First-principles data

ωB97M-V//ωB97X-D3(BJ) predicts that the dissociation of SiH(NSi₂H₆)⁺ into SiH⁺ and NSi₂H₆ in the gas phase (remark: not checked against measurements) has a dissociation energy (T = 0 K) of 4.24 eV.
optB88-vdW//r²SCAN+rVV10 predicts that tricarbonyl(cycloheptatriene)molybdenum adsorbed on Cu₂O(100) surface bearing 5.6 bridging OH groups per nm², representing the native oxide of copper (1.43 nm² supercell) (remark: not checked against measurements) has an energy of molecular adsorption, with negative values meaning bound of -0.99 eV.